First-principles data

Mn3Rh4Sb (I4/mmm) by r2SCAN -> magnetic moment per atom 1.8 Bohr magnetons per atom
CaBiIn2O6 (R3) by r2SCAN -> magnetic moment per atom 0.0 Bohr magnetons per atom
KSrPuBr₆ (P3̄1c) by r2SCAN+U -> magnetic moment per atom 0.6 Bohr magnetons per atom
Tl₂CeBiSe₄ (P2/m) by r2SCAN+rVV10 -> magnetic moment per atom 0.1 Bohr magnetons per atom
Rb₂AgBrF₃ (Amm2) by r2SCAN -> magnetic moment per atom 0.0 Bohr magnetons per atom
Gd8CrTe13Cl (Cmc21) by r2SCAN+rVV10 -> magnetic moment per atom 0.0 Bohr magnetons per atom
La₂Sc₃Rh₂ (C2/m) by r2SCAN -> magnetic moment per atom 0.1 Bohr magnetons per atom